First-principles data

Crystal	System	Method	Remark	Core-level Ru 3d5/2 binding energy (from the Fermi level, calibrated to one measured line) [eV]	Core-level Ru 3d5/2 binding-energy shift (relative to the substrate's own line) [eV]
bare Ru(0001)	surface Ru atom (bonded to 9 Ru, and to N of the adsorbate; 0.1 Å above the adsorbate-free surface's top heavy atom) beside reacted N2O (split into N2 (on Ru) and O (on Ru)), coverage 0.99 per nm²	RPBE ΔSCF on r²SCAN+rVV10 geometries	other products may be lower	279.94	-0.05